Computed values

Calculations on Li2AgPb in No. 216 with DFT-r2SCAN yield a net spin moment of 0.0 Bohr magnetons per atom.
Calculations on Pb3O2F2 in No. 71 with r2SCAN+rVV10 yield a net spin moment of 0.0 Bohr magnetons per atom.